Calculated properties

- Na2AlGaSi4O12 (C2): HSE06 (remark: doubtful: it includes the strain energy of another functional's geometry) ΔE$_{mix}$ vs. C2/c NaAlSi$_{2}$O$_{6}$ and C2/c NaGaSi$_{2}$O$_{6}$ 0.524 meV atom⁻¹